Simulation summary

formula & symmetry & system & measured & method & remark & result \\
\hline
CaSc2Si2 & P4mm & - & - & DFT-PBE & - & ΔEf -0.27 eV per atom \\
Hg2B2O5 & P-1 & in the Cd2B2O5 lattice & - & DFT-PBE & - & electron effective mass 0.61 m_e \\
SnCdSeTe & R3m & - & - & DFT (r2SCAN) & doubtful: it includes the strain energy of another functional's geometry & ΔEf -0.41 eV per atom \\
GeBiSbTe4 & - & two-dimensional crystal & - & DFT-PBEsol & - & valence band maximum below the vacuum level 5.00 eV \\
SnPbSSe & P3m1 & - & - & rev-vdW-DF2 & - & ΔEf -0.43 eV per atom \\
HfN & P6_3/mmc & under biaxial strain of +1% in the (0001) plane, other dimensions fixed & - & DFT-PBE & - & density of states at the Fermi level 0.280 states/eV per atom; E_strain 4.544 meV/atom; average in-plane stress (tensile positive) 6.421 GPa \\
Mn6SSe4Te & P3m1 & in the Zn6SSe4Te lattice & - & hybrid DFT (HSE06) & - & net magnetization 2.50 μB per atom \\
hexagonal-diamond Ge & P63/mmc & +3.6% shear strain between [11-20] and [0001] & - & DFT-PBE & - & lowest q = 0 optical phonon frequency ν_opt (minus sign if imaginary) 51.82 cm^-1 \\
body-centered cubic W & - & - & - & PW91 & - & N(E) within ~0.2 eV of EF 0.455 states/eV per atom; ⟨vF⟩ 8.009 10⁵ m/s \\
Cd2YNbO6 & Fm-3m & - & - & DFT (r2SCAN) & without LO-TO splitting & highest optical phonon frequency at Γ 901 cm^-1 \\
Sn2AsF & Pmn2_1 & under 0.5 GPa pressure & - & rev-vdW-DF2 & doubtful: the gap is so narrow that the bands may be inverted & electron effective mass 0.18 m_e \\
GeSb2Te4 & I-4m2 & at 0.5 GPa & GeSb2Te4 (stable, layered, R-3m) at ambient pressure: density 6.467 g/cm³ (calculated from lattice parameters) & DFT-PBEsol & - & a-axis length 5.998 Å; c-axis lattice parameter 11.82 Å; D_calc 6.452 g/cm^3; mean nearest-neighbour distance 2.957 Å; minimum first-shell coordination distance d_min of Sb 3.000 Å; longest Sb bond length in the first coordination shell 3.041 Å \\
Pb2Zr2P3Cl3 & P-6m2 & - & - & DFT-PBE & - & D_calc 5.728 g/cm^3; mean nearest-neighbour distance 2.703 Å; a-axis length 6.274 Å; c-axis lattice parameter 6.771 Å; Zr-site bond length averaged over the 7 nearest neighbours 2.689 Å \\
Na2TaNbO6 & C2 & - & - & DFT-PBEsol & - & atomic volume 13.5 Å^3/atom \\
NaLaHf2O6 & P4/mmm & - & - & DFT-PBEsol & - & second-order elastic constant C33 362.2 GPa; second-order elastic constant C44 61.41 GPa; νH 0.290; polycrystalline P-wave velocity 6.186 km s⁻¹; S-wave velocity of the polycrystalline material 3.361 km s⁻¹; ΘD (elastic) 468.6 K \\
Ga3Al2As3Bi2 & R3m & in the Ga3Al2Sb3Bi2 lattice & - & DFT-PBEsol & - & N(E) within ~0.2 eV of EF 0.116 states/eV per atom \\
In6AlP3Sb4 & R3m & at 1 GPa & - & PET-OMat-S (machine-learned potential) & without LO-TO splitting & highest optical phonon frequency at Γ 314 cm^-1 \\
Pb2ZrSnO6 & I4mm & - & - & r2SCAN+rVV10 & doubtful: it includes the strain energy of another functional's geometry & ΔEf -2.21 eV per atom \\
BaZrAl4Ge4 & P2/m & -1% biaxial strain in the (001) plane & - & DFT-PBE & - & longest Ba bond length in the first coordination shell 3.687 Å; strain along the (001) plane normal 1.241 % \\
diamond (C) & - & - & shear modulus 535 GPa (diamond), Young's modulus 1000 GPa (diamond, 298 K), Poisson's ratio 0.07 (diamond, indenter), Vickers hardness 7000 kgf/mm² (diamond) & DFT (LDA) & - & G_VRH 550.6 GPa; VRH Young's modulus 1183 GPa; relative energy vs. the R-3m polymorph -23.13 meV/atom; νH 0.074; Vickers hardness (empirical model) 83.15 GPa \\
Nb3AsP2 & Cm & Cm-ordered, unlike-pair fraction 42% & - & DFT-PBE & doubtful: it includes the strain energy of another functional's geometry & ΔEf -0.91 eV per atom \\
LaHg2 & P6/mmm & under biaxial strain of -3% in the (0001) plane, other dimensions fixed & - & revPBE & - & N(E) within ~0.2 eV of EF 0.776 states/eV per atom; ⟨vF⟩ 4.851 10⁵ m/s \\
Cs4IrPtF12 & P-3m1 & - & - & SevenNet-l3i5 (machine-learned potential) & - & atomic volume 20.1 Å^3/atom \\
Ru2CuNi & Pmmm & +3% biaxial strain in the (001) plane, other dimensions held & - & LDA (VWN) & - & N(E) within ~0.2 eV of EF 1.255 states/eV per atom; ⟨vF⟩ 3.160 10⁵ m/s \\